Computed values

Compound & Space group & Case & Method & Remark & Result \\
\hline
tetragonal LaVO$_{4}$ & I4$_{1}$/amd & - & r2SCAN with HSE06 band edges & only lower bounds & n-type pinning energy below the conduction band minimum -0.92 eV \\
CaLaGa$_{3}$S$_{7}$ & P2$_{1}$ & Ho atom occupying a Ca lattice site, growth conditions most conducive to defect formation & r2SCAN with HSE06 band edges & - & formation energy (charge +1, Fermi level at VBM) -1.46 eV; formation energy (charge 0, Fermi level at VBM) 1.59 eV; formation energy (charge -1, Fermi level at VBM) 3.96 eV \\
TbBi$_{2}$O$_{4}$Br & P4/mmm & O vacancy, growth conditions most conducive to defect formation & r2SCAN with HSE06 band edges & further charges may be stable & formation energy (charge +2, Fermi level at VBM) -2.84 eV \\
Zr$_{5}$AlSn$_{2}$ & I4/mcm & (101) surface plane, terminated by Zr over Sn & r2SCAN meta-GGA & - & work function φ 3.68 eV \\